First-principles data

Compound; Space group; System; lab value; Theory; Result
CaO2; Pa-3; -; CaO2 (CaC2 type, I4/mmm): formation enthalpy -2.277 eV/atom (298 K); r2SCAN; E_f -2.14 eV atom⁻¹
NaCl-type PuSb; -; (110) facet, 10.9 Å thick film; -; PBEsol+SOC; surface energy σ 1.20 J m⁻²
AlBN2; R3m; neutral B-on-Al antisite, 52-atom cell, from the pure elements; -; r2SCAN+D4; defect formation energy 0.27 eV
LaPtAs; -; (110)-oriented film, thickness ≈ 7 Å, indices referred to the ordered cell, Eu substituted for the outermost La; -; PBEsol; vacuum work function 3.75 eV
Ti6CoCu; I4/mmm; -; -; r2SCAN+rVV10; E_f -0.09 eV atom⁻¹
PbO2; Pnma; (100) surface, 16.3 Å film; -; MS-B86bl; density of states within about 0.2 eV of the Fermi energy 0.145 states/eV per atom
NaCuZrS3; Cmcm; Mn substituting for Cu, 1 in 6; -; PBEsol; "net spin magnetization integrated over the cell 4 μ_B; max. atomic spin moment m_s 3.221 μ_B"
InGaPSb; P3m1, no. 156; silicon incorporated on the phosphorus sublattice, 11.1% Si substitution; -; PBEsol; "unit-cell edge length a 4.172 angstrom; lattice parameter c 7.124 angstrom; average nearest-neighbor distance at the 4-coordinate dopant site 2.489 angstrom; volume change per atom -0.491 %"